Relaxed structures from a DFT study of Ti substituting for Si at the coincidence interface of Si-terminated NiSi2(111) with O-terminated α-quartz SiO2(0001)

They can include metastable forms and reference structures, such as a clean host or a free molecule. Learned potentials proposed many of the starting structures, and made any amorphous part.

A periodic cell (Ni32Si63Ti), relaxed in r2SCAN:
96
Lattice="10.7722 0 0 0 10.7722 0 0 0 10.7722" pbc="T T T"
Si 1.344 1.346 1.346
Si 4.036 1.347 1.345
Ti 6.73 1.345 1.345
Si 9.424 1.349 1.346
Si 1.344 4.05 1.345
Si 6.73 4.039 1.346
Si 9.44 4.055 1.34
Si 1.344 6.732 1.345
Si 4.029 6.734 1.345
Si 6.73 6.731 1.345
Si 9.431 6.734 1.346
Si 1.344 9.419 1.345
Si 4.02 9.409 1.341
Si 6.73 9.427 1.346
Si 9.44 9.409 1.349
Si 4.021 4.055 1.35
Ni 0.011 2.697 2.695
Ni 5.335 2.74 2.741
Ni 2.677 5.401 2.697
Ni 8.081 5.398 2.695
Ni 0.012 8.066 2.697
Ni 5.381 8.067 2.694
Ni 8.127 10.725 2.741
Ni 2.677 10.77 2.696
Si 1.344 1.348 4.047
Si 6.731 1.348 4.041
Si 1.343 4.043 4.041
Si 9.42 4.037 4.035
Si 1.345 6.734 4.041
Si 4.033 6.734 4.041
Si 6.731 6.734 4.047
Si 9.427 6.731 4.041
Si 1.345 9.423 4.042
Si 4.042 9.431 4.034
Si 4.02 1.35 4.056
Si 9.441 1.344 4.055
Si 4.016 4.06 4.058
Si 6.726 4.055 4.054
Si 6.733 9.409 4.054
Si 9.445 9.407 4.059
Ni 2.675 2.7 5.399
Ni 8.081 2.697 5.398
Ni 0 5.389 5.386
Ni 5.377 5.401 5.397
Ni 2.689 8.079 5.386
Ni 8.083 8.066 5.398
Ni 0.013 10.768 5.399
Ni 5.38 10.769 5.398
Si 1.344 1.346 6.732
Si 4.027 1.348 6.731
Si 6.73 1.346 6.731
Si 9.433 1.348 6.731
Si 1.344 4.046 6.731
Si 4.033 4.043 6.732
Si 9.427 4.044 6.731
Si 6.73 4.05 6.731
Si 1.344 6.733 6.731
Si 4.033 6.734 6.731
Si 6.73 6.731 6.731
Si 9.428 6.734 6.732
Si 1.344 9.424 6.731
Si 4.034 9.422 6.731
Si 6.73 9.418 6.731
Si 9.427 9.423 6.731
Ni 0.012 2.7 8.064
Ni 5.38 2.697 8.064
Ni 2.689 5.389 8.077
Ni 8.083 5.401 8.065
Ni 5.378 8.065 8.064
Ni 10.771 8.079 8.076
Ni 2.676 10.767 8.065
Ni 8.08 10.77 8.064
Si 1.344 1.349 9.415
Si 4.02 1.343 9.408
Si 6.73 1.348 9.422
Si 9.44 1.35 9.408
Si 1.345 4.043 9.422
Si 4.041 4.037 9.428
Si 6.734 4.055 9.408
Si 9.443 4.061 9.404
Si 1.344 6.735 9.421
Si 4.034 6.732 9.422
Si 6.73 6.734 9.416
Si 9.427 6.734 9.421
Si 1.343 9.422 9.422
Si 4.016 9.405 9.403
Si 6.727 9.409 9.407
Si 9.419 9.432 9.429
Ni 8.125 2.74 10.722
Ni 5.334 10.724 10.721
Ni 2.678 2.697 10.768
Ni 0.011 5.4 10.765
Ni 5.38 5.398 10.768
Ni 2.676 8.066 10.766
Ni 8.08 8.068 10.768
Ni 0.011 10.77 10.768

A periodic cell (Ni32Si63Ti), relaxed in r2SCAN:
96
Lattice="10.7722 0 0 0 10.7722 0 0 0 10.7722" pbc="T T T"
Si 9.377 1.243 1.235
Si 6.612 4 1.232
Si 1.353 1.342 1.336
Si 4.106 1.345 1.341
Si 1.341 4.046 1.336
Si 4.009 4.041 1.343
Si 9.485 4.11 1.254
Si 1.346 6.745 1.341
Si 4.022 6.744 1.344
Si 9.419 6.74 1.335
Si 6.716 6.751 1.337
Si 1.343 9.422 1.344
Si 4.042 9.441 1.342
Si 9.414 9.408 1.341
Si 6.719 9.505 1.34
Ni 0.062 2.69 2.687
Ti 8.065 2.693 2.685
Ni 5.256 2.751 2.746
Ni 2.671 5.406 2.69
Ni 8.065 5.46 2.685
Ni 0.006 8.068 2.69
Ni 5.362 8.073 2.691
Ni 8.124 10.656 2.745
Ni 2.673 10.76 2.692
Si 6.616 1.243 3.998
Si 1.341 1.339 4.042
Si 4.009 1.348 4.035
Si 1.345 4.048 4.043
Si 1.351 6.75 4.042
Si 4.019 6.744 4.037
Si 6.714 6.74 4.04
Si 9.421 6.742 4.042
Si 1.345 9.417 4.037
Si 4.03 9.428 4.029
Si 6.72 9.408 4.035
Si 9.486 1.262 4.108
Si 3.996 4.068 4.064
Si 6.635 4.11 4.107
Si 9.501 4.126 4.122
Si 9.442 9.395 4.063
Ni 2.669 2.695 5.401
Ni 0.034 5.434 5.427
Ni 5.34 5.428 5.423
Ni 2.691 8.089 5.392
Ni 8.069 8.068 5.4
Ni 0.031 10.736 5.424
Ni 5.352 10.751 5.408
Ni 8.066 2.692 5.454
Si 1.345 1.345 6.738
Si 6.716 1.343 6.745
Si 9.421 1.339 6.734
Si 4.023 1.35 6.736
Si 1.351 4.048 6.745
Si 4.017 4.043 6.738
Si 6.715 4.046 6.735
Si 9.422 4.048 6.738
Si 6.719 6.745 6.739
Si 9.421 6.75 6.744
Si 1.356 6.755 6.749
Si 4.022 6.754 6.747
Si 1.355 9.419 6.748
Si 4.026 9.425 6.746
Si 6.724 9.422 6.736
Si 9.415 9.416 6.738
Ni 2.683 0.004 8.075
Ni 0.008 2.695 8.063
Ni 5.361 2.698 8.065
Ni 2.691 5.399 8.084
Ni 8.069 5.407 8.064
Ni 5.377 8.083 8.075
Ni 10.771 8.088 8.084
Ni 8.071 10.76 8.066
Si 1.344 1.35 9.417
Si 4.042 1.35 9.435
Si 9.413 1.347 9.401
Si 1.345 4.043 9.411
Si 4.029 4.034 9.422
Si 6.721 4.041 9.402
Si 9.442 4.068 9.389
Si 6.723 6.744 9.416
Si 9.416 6.744 9.412
Si 1.355 6.754 9.415
Si 4.026 6.754 9.419
Si 1.354 9.425 9.419
Si 4.02 9.42 9.413
Si 6.721 9.442 9.435
Si 9.408 9.428 9.422
Si 6.719 1.346 9.496
Ni 8.123 2.749 10.647
Ni 0.03 5.428 10.733
Ni 5.35 5.416 10.744
Ni 5.323 10.723 10.716
Ni 0.016 10.751 10.744
Ni 2.673 2.699 10.755
Ni 2.682 8.083 10.77
Ni 8.07 8.073 10.755

A periodic cell (Ni37O48Si93Ti), relaxed in r2SCAN with the first 33 atoms held:
179
Lattice="9.52 3.2978 0 -7.616 6.5957 0 -0.1953 -0.3357 27.5296" pbc="T T T"
Si -4.753 6.442 22.61
Si -0.022 7.899 22.603
Si -1.244 3.285 22.786
Si 3.394 4.51 22.949
O 3.27 1.289 23.214
O 0.032 6.485 23.381
O -1.68 4.636 23.582
O -0.311 2.35 23.738
O 7.643 2.522 23.679
O -5.038 5.407 23.823
O 2.839 5.8 23.769
O 3.867 3.497 24.172
Si -0.934 5.776 24.534
Si 3.783 1.877 24.675
Si 0.15 2.378 25.323
Si 2.154 5.787 25.291
Si 0.15 8.963 25.319
Si -5.512 5.615 25.396
Si 5.957 5.669 25.535
Ni -1.815 7.686 25.906
Ni 2.075 1.288 26.141
Ni 4.016 4.518 26.146
Ni 0.282 4.607 26.116
Ni 2.062 7.893 26.2
Ni -1.741 1.216 26.251
Ni -3.65 4.499 26.314
Si 5.871 3.309 26.742
Si 0.188 0.184 26.756
Si 2.116 3.443 26.841
Si -1.652 3.479 26.819
Si -3.659 6.703 26.821
Si 3.953 6.721 26.774
Si 0.157 6.785 26.802
Si -1.538 8.116 0.722
Si 4.207 4.799 0.842
Si 0.435 4.865 0.847
Si -1.496 1.558 0.924
Si 2.31 1.571 0.857
Si 2.303 8.162 0.893
Si -3.358 4.874 0.961
Ni 6.116 3.708 1.632
Ni 4.228 7.012 1.63
Ni 0.412 0.468 1.698
Ni -1.452 3.751 1.716
Ni 2.318 3.752 1.724
Ni -3.406 7.062 1.701
Ni 0.386 7.066 1.668
Si 4.218 2.641 2.418
Si -5.309 5.932 2.398
Si 6.138 5.925 2.392
Si -1.488 5.962 2.421
Si 2.3 5.959 2.393
Si 0.407 9.248 2.401
Si 0.43 2.646 2.45
Si 6.116 3.73 3.949
Si 0.411 0.441 4.004
Si -1.464 3.74 4.012
Si 2.331 3.725 4.01
Si -3.388 7.015 3.988
Si 0.419 7.047 3.97
Si 4.224 7.02 3.955
Ni 4.236 2.603 4.747
Ni -5.299 5.9 4.736
Ni 2.32 5.946 4.734
Ni 6.131 5.933 4.727
Ni 0.399 9.245 4.734
Ni 0.432 2.632 4.793
Ni -1.466 5.938 4.752
Si -1.507 1.548 5.526
Si 2.332 1.481 5.527
Si -3.378 4.829 5.511
Si 0.451 4.847 5.541
Si 4.225 4.823 5.451
Si -1.475 8.119 5.536
Si 2.308 8.132 5.505
Si 4.234 2.515 7.07
Si 0.437 2.603 7.109
Si -1.409 5.935 7.084
Si 2.441 5.974 7.149
Si 6.031 5.976 7.144
Si 0.39 9.242 7.068
Si -5.286 5.767 7.158
Ni 4.23 4.649 7.685
Ni 2.327 1.436 7.813
Ni -1.503 1.544 7.809
Ni 0.485 4.826 7.834
Ni -3.259 4.885 7.784
Ni 2.217 8.167 7.772
Ni -1.457 8.096 7.863
Si 2.35 3.658 8.549
Si 0.406 0.404 8.589
Si -1.451 3.725 8.555
Si 6.132 3.71 8.564
Si -3.359 7 8.636
Ni 4.234 6.974 8.603
Si 0.453 7.018 8.651
Si 4.216 4.93 9.956
Si -3.481 4.718 10.124
Si 2.522 8.044 10.13
Si -1.441 1.442 10.154
Si 2.379 1.456 10.178
Si 0.436 4.846 10.192
Si -1.425 8.117 10.265
Ni 0.503 0.366 10.845
Ni -1.471 3.675 10.787
Ni 2.332 3.717 10.787
Ni 6.09 3.748 10.808
Ni -3.338 6.937 10.911
Ni 0.519 7.075 10.921
Ni 4.289 6.933 11.105
Si 4.213 2.545 11.526
Si 0.472 2.578 11.582
Si -1.383 5.908 11.647
Si 2.3 5.88 11.69
Si 6.203 5.87 11.723
Si 8.05 2.727 11.762
Si -5.234 5.856 11.825
Ni 4.17 4.714 12.368
Si -1.339 3.041 13.068
Ti 4.106 7.097 13.597
Si 8.028 4.072 13.79
Si 3.798 3.179 13.931
Si -0.967 5.232 13.885
O 2.672 7.739 14.485
O 2.324 3.112 14.637
O 0.511 5.097 14.6
O -0.212 0.312 14.697
O 4.642 1.983 14.653
O -4.11 3.334 14.759
O 6.757 4.233 14.836
O -1.864 6.145 14.871
Si 1.334 4.044 15.531
Si 2.026 8.831 15.485
Si -2.678 7.313 15.63
Si 6.07 5.458 15.664
O 0.635 8.233 16.045
O -4.042 6.621 16.133
O 0.308 3.06 16.319
O -2.337 2.943 16.53
O 4.917 4.738 16.537
O 2.26 4.883 16.565
O -6.498 5.864 16.706
O -1.821 7.854 16.889
Si -0.961 3.163 17.336
Si -5.04 6.177 17.317
Si -0.307 8.201 17.35
Si 3.596 4.679 17.468
O -0.881 4.638 17.979
O 7.341 3.028 18.109
O -4.517 4.84 18.084
O 3.541 3.227 18.162
O 0.233 7.036 18.327
O 2.448 0.799 18.355
O -0.945 2.045 18.49
O 3.683 5.855 18.553
Si -0.342 5.717 19.056
Si 3.006 2.073 19.16
Si 7.859 4.087 19.215
Si 4.282 7.204 19.206
O 3.056 8.043 19.807
O 0.879 5.117 19.942
O -1.631 6.14 19.919
O 1.739 2.628 19.985
O 4.244 1.61 20.091
O 6.567 4.51 20.097
O -0.529 0.17 20.156
O -4.195 3.487 20.367
Si 1.107 3.808 20.88
Si -2.476 7.112 20.88
Si 2.296 8.97 20.875
Si 5.859 5.486 21.178
O -0.372 3.482 21.438
O -3.473 6.1 21.677
O -6.12 6.472 21.745
O 1.307 8 21.704
O -1.416 7.964 21.772
O 4.606 4.782 21.927
O 2.127 4 22.106
O -2.617 2.579 22.335

A periodic cell (Ni37O48Si93Ti), relaxed in r2SCAN with the first 33 atoms held:
179
Lattice="9.52 3.2978 0 -7.616 6.5957 0 -0.1953 -0.3357 27.5296" pbc="T T T"
Si -4.753 6.442 22.61
Si -0.022 7.899 22.603
Si -1.244 3.285 22.786
Si 3.394 4.51 22.949
O 3.27 1.289 23.214
O 0.032 6.485 23.381
O -1.68 4.636 23.582
O -0.311 2.35 23.738
O 7.643 2.522 23.679
O -5.038 5.407 23.823
O 2.839 5.8 23.769
O 3.867 3.497 24.172
Si -0.934 5.776 24.534
Si 3.783 1.877 24.675
Si 0.15 2.378 25.323
Si 2.154 5.787 25.291
Si 0.15 8.963 25.319
Si -5.512 5.615 25.396
Si 5.957 5.669 25.535
Ni -1.815 7.686 25.906
Ni 2.075 1.288 26.141
Ni 4.016 4.518 26.146
Ni 0.282 4.607 26.116
Ni 2.062 7.893 26.2
Ni -1.741 1.216 26.251
Ni -3.65 4.499 26.314
Si 5.871 3.309 26.742
Si 0.188 0.184 26.756
Si 2.116 3.443 26.841
Si -1.652 3.479 26.819
Si -3.659 6.703 26.821
Si 3.953 6.721 26.774
Si 0.157 6.785 26.802
Si -1.531 8.159 0.722
Si 4.218 4.849 0.843
Si 0.444 4.916 0.847
Si -1.484 1.618 0.927
Si 2.319 1.622 0.858
Si 2.309 8.216 0.895
Si -3.349 4.938 0.962
Ni 6.131 3.767 1.637
Ni 4.237 7.074 1.631
Ni 0.421 0.527 1.702
Ni -1.445 3.816 1.718
Ni 2.33 3.813 1.724
Ni -3.396 7.128 1.711
Ni 0.392 7.123 1.674
Si 0.441 2.714 2.447
Si 4.232 2.712 2.432
Si -5.297 5.999 2.405
Si -1.48 6.028 2.434
Si 2.31 6.025 2.399
Si 6.147 5.993 2.395
Si 0.42 9.311 2.409
Si 0.433 0.544 4.01
Si -1.449 3.848 4.014
Si 2.351 3.836 4.01
Si 6.141 3.834 3.956
Si -3.373 7.131 4
Si 0.431 7.148 3.975
Si 4.241 7.126 3.958
Ni 8.042 2.753 4.747
Ni 6.149 6.045 4.731
Ni 2.334 6.058 4.738
Ni 0.455 2.744 4.787
Ni 4.259 2.733 4.766
Ni -5.277 6.011 4.752
Ni -1.458 6.046 4.773
Si 2.358 1.604 5.527
Si -1.482 1.664 5.517
Si -3.365 4.942 5.54
Si 0.466 4.962 5.544
Si 4.242 4.953 5.479
Si -1.456 8.24 5.545
Si 2.335 8.243 5.526
Si 4.263 2.713 7.085
Si 0.468 2.763 7.103
Si 8.044 2.793 7.079
Si -1.403 6.091 7.106
Si 2.438 6.133 7.149
Si 6.077 6.137 7.145
Si -5.258 5.941 7.181
Ni 4.253 4.879 7.721
Ni 2.362 1.615 7.81
Ni -1.471 1.703 7.793
Ni -3.255 5.032 7.826
Ni 0.5 4.979 7.837
Ni 2.262 8.314 7.799
Ni -1.435 8.268 7.869
Si 0.439 0.569 8.572
Si 2.381 3.838 8.568
Si -1.43 3.884 8.563
Si 6.157 3.889 8.558
Si -3.331 7.171 8.652
Si 0.476 7.18 8.655
Ni 4.256 7.205 8.844
Si 4.241 5.223 9.98
Si -1.402 1.659 10.119
Si 2.437 1.677 10.162
Si -3.452 4.958 10.222
Si 0.452 5.043 10.196
Si 2.557 8.256 10.212
Si -1.395 8.342 10.255
Ni 0.529 0.592 10.812
Ni -1.431 3.88 10.788
Ni 2.366 3.927 10.819
Ni 6.139 4.004 10.797
Ni -3.286 7.198 10.928
Ni 0.526 7.266 10.927
Si 0.5 2.78 11.542
Ni 4.337 7.353 11.467
Si 4.342 2.844 11.557
Si -3.257 2.81 11.709
Si 8.082 2.902 11.681
Si -1.361 6.103 11.724
Si 2.27 6.085 11.707
Si -5.22 6.269 11.971
Ni 4.192 5.026 12.228
Si -1.304 3.038 13.068
Ti 3.15 1.747 13.437
Si 4.028 6.918 13.627
Si 8.037 4.072 13.761
Si -0.885 5.15 13.896
O -3.044 7.913 14.432
O 2.053 2.755 14.505
O 0.648 5.022 14.478
O 2.86 7.696 14.464
O -0.229 0.202 14.644
O 6.711 4.206 14.737
O 5.108 6.447 14.763
O -1.752 5.733 15.13
Si 1.326 3.865 15.421
Si 2.08 8.739 15.433
Si 5.983 5.369 15.622
Si -2.627 6.971 15.674
O 0.703 8.087 15.966
O 0.208 3.079 16.307
O -3.987 6.38 16.278
O -2.422 2.952 16.387
O 2.371 4.651 16.379
O 5.006 4.585 16.628
O -6.519 5.839 16.691
O -1.789 7.792 16.778
Si -1.088 3.138 17.281
Si -0.272 8.085 17.26
Si 3.601 4.472 17.416
Si -5.074 6.003 17.388
O 7.36 2.895 18.048
O -1.043 4.567 18.021
O 3.484 3.013 18.085
O -4.636 4.598 18.055
O 0.233 6.896 18.224
O -1.096 1.976 18.396
O 3.573 5.629 18.542
O -5.169 7.18 18.479
Si -0.379 5.639 19.03
Si 2.976 1.938 19.177
Si 7.893 3.951 19.153
Si 4.241 6.948 19.198
O -0.361 0.052 19.931
O 0.864 5.027 19.872
O -1.597 6.151 19.942
O 3.106 7.798 19.941
O 1.725 2.544 19.995
O 4.238 1.578 20.117
O -4.111 3.235 20.23
O 6.692 4.27 20.205
Si 2.348 8.893 20.834
Si 1.112 3.761 20.858
Si -2.469 7.093 20.904
Si 5.927 5.328 21.174
O -0.363 3.468 21.443
O -3.465 6.073 21.694
O -6.103 6.44 21.712
O 1.273 8.038 21.677
O -1.434 7.958 21.807
O 4.641 4.718 21.951
O 2.144 4.015 22.067
O -2.601 2.555 22.326

A periodic cell (Ni37O48Si93Ti), relaxed in r2SCAN with the first 33 atoms held:
179
Lattice="9.52 3.2978 0 -7.616 6.5957 0 -0.1953 -0.3357 27.5296" pbc="T T T"
Si -4.753 6.442 22.61
Si -0.022 7.899 22.603
Si -1.244 3.285 22.786
Si 3.394 4.51 22.949
O 3.27 1.289 23.214
O 0.032 6.485 23.381
O -1.68 4.636 23.582
O -0.311 2.35 23.738
O 7.643 2.522 23.679
O -5.038 5.407 23.823
O 2.839 5.8 23.769
O 3.867 3.497 24.172
Si -0.934 5.776 24.534
Si 3.783 1.877 24.675
Si 0.15 2.378 25.323
Si 2.154 5.787 25.291
Si 0.15 8.963 25.319
Si -5.512 5.615 25.396
Si 5.957 5.669 25.535
Ni -1.815 7.686 25.906
Ni 2.075 1.288 26.141
Ni 4.016 4.518 26.146
Ni 0.282 4.607 26.116
Ni 2.062 7.893 26.2
Ni -1.741 1.216 26.251
Ni -3.65 4.499 26.314
Si 5.871 3.309 26.742
Si 0.188 0.184 26.756
Si 2.116 3.443 26.841
Si -1.652 3.479 26.819
Si -3.659 6.703 26.821
Si 3.953 6.721 26.774
Si 0.157 6.785 26.802
Si -1.55 8.119 0.723
Si 4.193 4.804 0.845
Si 0.419 4.871 0.849
Si -1.519 1.565 0.926
Si 2.294 1.578 0.86
Si 2.286 8.163 0.895
Si -3.376 4.888 0.963
Ni 6.097 3.709 1.639
Ni 4.212 7.021 1.633
Ni 0.389 0.47 1.689
Ni -1.474 3.76 1.719
Ni 2.3 3.76 1.727
Ni -3.424 7.077 1.709
Ni 0.369 7.069 1.675
Si 0.408 2.65 2.441
Si 4.197 2.654 2.437
Si -5.33 5.943 2.395
Si 6.117 5.929 2.396
Si -1.51 5.971 2.426
Si 2.284 5.967 2.399
Si 0.387 9.253 2.409
Si 0.377 0.446 3.998
Si 2.299 3.74 4.015
Si 6.086 3.738 3.96
Si -1.502 3.75 4.014
Si -3.422 7.042 3.997
Si 4.197 7.034 3.962
Si 0.39 7.054 3.978
Ni -5.333 5.922 4.732
Ni 6.096 5.937 4.734
Ni 2.295 5.96 4.741
Ni 0.371 9.251 4.746
Ni 0.395 2.631 4.775
Ni 4.198 2.635 4.779
Ni -1.507 5.954 4.76
Si 2.294 1.498 5.537
Si -1.542 1.555 5.532
Si -3.424 4.838 5.508
Si 4.193 4.846 5.502
Si 0.416 4.85 5.507
Si -1.513 8.14 5.548
Si 2.285 8.145 5.521
Si 0.386 2.609 7.092
Si 4.185 2.569 7.1
Si -1.472 5.947 7.084
Si 0.351 9.253 7.085
Si -5.333 5.804 7.161
Si 2.392 5.988 7.151
Si 5.999 5.984 7.153
Ni 2.273 1.466 7.825
Ni -1.553 1.558 7.819
Ni 4.189 4.714 7.764
Ni 0.439 4.821 7.777
Ni -3.337 4.888 7.775
Ni 2.198 8.176 7.793
Ni -1.513 8.124 7.879
Si -1.503 3.751 8.534
Si 0.349 0.42 8.614
Si 2.297 3.684 8.569
Si 6.086 3.733 8.622
Si -3.42 7.008 8.624
Si 0.402 7.001 8.582
Ni 4.193 7.012 8.836
Si -3.537 4.711 10.136
Si 0.385 4.817 10.119
Si 4.182 4.979 10.066
Si -1.517 1.485 10.163
Si 2.313 1.488 10.176
Si 2.456 8.042 10.163
Si -1.493 8.123 10.252
Ni -1.517 3.729 10.763
Ni 2.268 3.712 10.816
Ni 0.47 7.002 10.83
Ni 0.399 0.396 10.889
Ni 6.059 3.752 10.899
Ni -3.397 6.945 10.892
Ni 4.263 7.033 11.425
Si 4.133 2.527 11.61
Si 0.365 2.586 11.629
Si -1.437 5.928 11.604
Si 0.39 9.118 11.648
Si -5.314 5.949 11.69
Si 2.211 5.86 11.661
Si 6.234 5.868 11.773
Ni 4.073 4.762 12.448
Si -1.41 3.237 13.087
Ti 8.165 4.047 13.627
Si 4.061 6.636 13.677
Si -0.914 5.383 13.844
Si 3.707 3.109 13.889
O 0.062 0.034 14.489
O 2.862 7.419 14.476
O 2.225 3.059 14.587
O 0.551 5.155 14.56
O 4.622 2.106 14.786
O 6.814 4.33 14.828
O -1.753 6.342 14.817
O 5.298 6.624 14.756
Si 2.243 8.612 15.393
Si 1.309 4.047 15.492
Si 6.051 5.495 15.664
Si -2.58 7.419 15.677
O 0.828 8.146 16.031
O -3.859 6.616 16.221
O 0.234 3.106 16.268
O -2.405 3.056 16.526
O 2.275 4.842 16.526
O 4.939 4.739 16.561
O -6.295 5.718 16.601
O -1.664 7.944 16.891
Si -1.011 3.254 17.312
Si -4.928 6.156 17.326
Si -0.136 8.23 17.328
Si 3.599 4.683 17.46
O -0.87 4.74 17.921
O 7.529 3.087 18.028
O 3.537 3.25 18.192
O -4.425 4.865 18.176
O 2.424 0.815 18.302
O 0.315 7.085 18.374
O -0.981 2.166 18.498
O 3.662 5.902 18.504
Si -0.307 5.757 19.049
Si 2.996 2.063 19.149
Si 7.909 4.143 19.191
Si 4.29 7.208 19.217
O 3.064 8.061 19.806
O 0.894 5.092 19.914
O -1.592 6.157 19.929
O 1.735 2.598 19.998
O -0.475 0.24 20.141
O 4.237 1.578 20.064
O 6.586 4.483 20.075
O -4.217 3.442 20.384
Si 1.109 3.797 20.873
Si -2.472 7.108 20.879
Si 2.298 8.997 20.862
Si 5.87 5.446 21.173
O -0.369 3.492 21.442
O -3.474 6.096 21.673
O 1.282 8.033 21.671
O -6.122 6.476 21.756
O -1.43 7.966 21.79
O 4.625 4.742 21.937
O 2.131 4.009 22.096
O -2.604 2.559 22.324

A periodic cell (Ni37O48Si93Ti), relaxed in r2SCAN with the first 33 atoms held:
179
Lattice="9.52 3.2978 0 -7.616 6.5957 0 -0.1953 -0.3357 27.5296" pbc="T T T"
Si -4.753 6.442 22.61
Si -0.022 7.899 22.603
Si -1.244 3.285 22.786
Si 3.394 4.51 22.949
O 3.27 1.289 23.214
O 0.032 6.485 23.381
O -1.68 4.636 23.582
O -0.311 2.35 23.738
O 7.643 2.522 23.679
O -5.038 5.407 23.823
O 2.839 5.8 23.769
O 3.867 3.497 24.172
Si -0.934 5.776 24.534
Si 3.783 1.877 24.675
Si 0.15 2.378 25.323
Si 2.154 5.787 25.291
Si 0.15 8.963 25.319
Si -5.512 5.615 25.396
Si 5.957 5.669 25.535
Ni -1.815 7.686 25.906
Ni 2.075 1.288 26.141
Ni 4.016 4.518 26.146
Ni 0.282 4.607 26.116
Ni 2.062 7.893 26.2
Ni -1.741 1.216 26.251
Ni -3.65 4.499 26.314
Si 5.871 3.309 26.742
Si 0.188 0.184 26.756
Si 2.116 3.443 26.841
Si -1.652 3.479 26.819
Si -3.659 6.703 26.821
Si 3.953 6.721 26.774
Si 0.157 6.785 26.802
Si -1.575 8.125 0.723
Si 4.168 4.813 0.844
Si 0.394 4.877 0.847
Si -1.547 1.576 0.925
Si 2.268 1.586 0.858
Si 2.258 8.176 0.895
Si -3.407 4.899 0.963
Ni 6.069 3.719 1.633
Ni 4.18 7.032 1.63
Ni 0.36 0.485 1.693
Ni -1.506 3.773 1.714
Ni 2.272 3.77 1.725
Ni -3.458 7.086 1.714
Ni 0.335 7.077 1.667
Si 0.374 2.667 2.439
Si 4.166 2.666 2.433
Si 6.084 5.941 2.387
Si -5.365 5.952 2.403
Si -1.544 5.982 2.427
Si 2.249 5.978 2.394
Si 0.355 9.262 2.4
Si 6.041 3.754 3.95
Si 0.325 0.47 4.002
Si -1.559 3.775 4.008
Si 2.25 3.756 4.011
Si -3.48 7.057 4.003
Si 0.336 7.067 3.97
Si 4.141 7.051 3.957
Ni 2.238 5.974 4.731
Ni 6.041 5.956 4.719
Ni 0.321 9.26 4.731
Ni 0.333 2.668 4.775
Ni 4.155 2.654 4.773
Ni -5.399 5.933 4.75
Ni -1.566 5.974 4.761
Si 2.235 1.528 5.511
Si -1.599 1.566 5.506
Si -3.482 4.854 5.506
Si 0.356 4.885 5.528
Si 4.134 4.869 5.488
Si 2.215 8.151 5.538
Si -1.565 8.157 5.551
Si 4.115 2.604 7.088
Si 0.303 2.654 7.087
Si 7.89 2.669 7.069
Si -1.554 5.983 7.091
Si 2.306 6.01 7.143
Si 5.921 6.007 7.133
Si -5.427 5.819 7.177
Ni 4.11 4.753 7.745
Ni 2.188 1.516 7.784
Ni -1.636 1.564 7.785
Ni -3.418 4.905 7.773
Ni 0.355 4.881 7.81
Ni 2.092 8.176 7.822
Ni -1.582 8.152 7.886
Si -1.585 3.755 8.496
Si 0.273 0.445 8.562
Si 2.224 3.73 8.557
Si 5.991 3.764 8.605
Si -3.515 7.049 8.568
Si 0.303 7.055 8.708
Ni 4.089 7.045 8.837
Si -1.633 1.459 10.126
Si 2.198 1.55 10.128
Si -3.663 4.708 10.134
Si 0.277 4.867 10.138
Si 4.061 5.042 10.064
Si 2.329 8.033 10.214
Si -1.626 8.179 10.273
Ni -1.618 3.668 10.705
Ni 0.317 0.414 10.805
Ni 2.182 3.787 10.805
Ni -3.561 6.985 10.812
Ni 5.903 3.808 10.866
Ni 0.287 7.075 11.041
Ni 4.14 7.058 11.45
Si 0.311 2.616 11.545
Si -1.718 5.865 11.469
Si 4.021 2.552 11.597
Si -5.444 5.99 11.658
Si 7.871 2.791 11.758
Si 2.059 5.895 11.796
Si 6.129 5.924 11.779
Ni 3.965 4.797 12.463
Si -1.394 3.226 13.087
Ti -0.42 5.672 13.633
Si 4.046 6.644 13.726
Si 8.113 4.132 13.768
Si 3.698 3.078 13.867
O -0.124 0.145 14.526
O 2.913 7.578 14.468
O 2.247 2.802 14.584
O -1.48 6.735 14.565
O 0.772 4.961 14.782
O 5.26 6.533 14.83
O 4.727 2.3 14.858
O 6.915 4.305 14.889
Si 2.292 8.767 15.396
Si 1.487 3.791 15.622
Si -2.401 7.556 15.612
Si 6.163 5.496 15.71
O -3.596 6.585 16.096
O 1.015 8.168 16.183
O -2.252 3.129 16.435
O -6.129 5.989 16.443
O 0.399 2.932 16.459
O 2.563 4.535 16.569
O 5.209 4.734 16.76
O -1.532 7.992 16.892
Si -4.754 6.34 17.199
Si -0.924 3.269 17.344
Si -0.029 8.267 17.41
Si 3.812 4.727 17.568
O -0.753 4.784 17.873
O 2.67 1.121 18.022
O 7.61 3.132 18.085
O -4.392 5.1 18.192
O 3.682 6.147 18.313
O 0.34 7.13 18.493
O -1.057 2.263 18.592
O 3.799 3.496 18.599
Si -0.254 5.748 19.078
Si 3.114 2.154 19.181
Si 4.299 7.376 19.156
Si 7.886 4.206 19.255
O 3.047 8.19 19.756
O 0.947 5.055 19.92
O 1.765 2.549 19.984
O -1.557 6.06 19.974
O 4.242 1.463 20.092
O 6.524 4.514 20.081
O -0.516 0.333 20.246
O -4.258 3.5 20.325
Si 1.135 3.749 20.872
Si -2.446 7.026 20.904
Si 2.277 9.049 20.877
Si 5.829 5.519 21.15
O -0.345 3.469 21.448
O -3.46 6.044 21.714
O 1.286 8.043 21.667
O -6.122 6.495 21.769
O -1.424 7.936 21.785
O 4.602 4.811 21.934
O 2.15 3.961 22.1
O -2.624 2.619 22.289
